Al5NiAgBa (space group C2/m); DFT-LDA; density of states within about 0.4 eV of the Fermi energy: 0.326 states/eV per atom